Within PBE+D3(BJ), zirconium(IV) telluride [P-3m1, No. 164] is found to have a lattice constant a of 3.878 Å, a lattice constant c of 6.543 Å, a density of 6.751 g/cm³ and a mean distance to the nearest neighbour of 2.887 Å. As measured, it has a = 3.95 Å (CdI2 type) and a density of 6.38 g/cm³.